First-principles data

We ran r²SCAN+U on InVMo2O8 (P-3m1) and found that its calculated density is 3.96 g/cc.
We ran r2SCAN on orthorhombic Ca2NiSi (Amm2) and found that its calculated density is 2.95 g/cc.